[MVS] Ca2VO4 (#139), constrained to the Sr2VO4 lattice: magnetic moment per atom = 0.14 μB/atom
[MVS] FeIr2Zn (#123), +1% isotropic strain within the (001) plane: magnetic moment per atom = 0.02 μB/atom